First-principles data

| formula | space group | case | theory | separation of the niobium–aluminum neighbours most extended by the load at 0% applied tensile strain [angstrom] | separation of the niobium–aluminum neighbours most extended by the load at 1% applied tensile strain [angstrom] | separation of the niobium–aluminum neighbours most extended by the load at 2.5% applied tensile strain [angstrom] | separation of the niobium–aluminum neighbours most extended by the load at 5% applied tensile strain [angstrom] | separation of the niobium–aluminum neighbours most extended by the load at 7.5% applied tensile strain [angstrom] | separation of the niobium–aluminum neighbours most extended by the load at 10% applied tensile strain [angstrom] |
|---|---|---|---|---|---|---|---|---|---|
| niobium trialuminide | I4/mmm | D022 structure, in tension along [110], other stresses relaxed | DFT (r2SCAN) | 2.710 | 2.737 | 2.777 | 2.845 | 2.913 | 2.981 |